compound & space group & case & method & remark & result \\
\hline
Fe3Ir8 & C2/m & - & GGA-PBEsol & - & density of states within about 0.4 eV of the Fermi energy 1.058 states/eV per atom; spin polarisation near the Fermi level 1.11 %; maximum spin magnetic moment on a single atom 2.342 μ_B \\
manganese(II) fluorosulfate (MnS₂O₆F₂) & P3̄ & neutral S vacancy (V(S)), 33-atom cell & r2SCAN+rVV10 & doubtful & mean radial shift ⟨Δr⟩ of the defect's first neighbours (negative if inward) 0.056 Å; max. displacement of host atoms 1.547 Å \\
TiNb₅Rh₄Cu₄Al₂ & Fmm2 & - & r²SCAN & - & volume per atom 15 Å³/atom \\
sodium lithium strontium phosphide Na₂Li₂SrP₂ & R3̄m & (112̄0) slab, 8.8 Å film & r2SCAN+D3(BJ)-ATM & - & calculated energy band gap 1.3 eV \\
PtNi₅Al₆ intermetallic & Cmmm & neutral C interstitial defect (Cᵢ), 36-atom cell & HSE & - & density of states within about 0.4 eV of the Fermi energy 0.260 states/eV per atom \\
La2Pd2Pb & P4/mbm & Al substituting for Pb, 1 in 6 & GAM & doubtful: it includes the strain energy of another functional's geometry & ΔE_sub 0.8 eV \\
NaLi₃B₄C₄ & P6̄m2 & - & GAM & - & density of states within about 0.4 eV of the Fermi energy 0.045 states/eV per atom; G_Hill 109.0 GPa; Young's modulus (Voigt–Reuss–Hill average) 261.0 GPa; elastic modulus C11 589.9 GPa; elastic modulus C12 76.45 GPa; elastic modulus C13 -8.81 GPa \\
rubidium mercury bismuth bromide RbHgBiBr₆ & P312 & - & r²SCAN & - & E_form -1.1 eV atom⁻¹ \\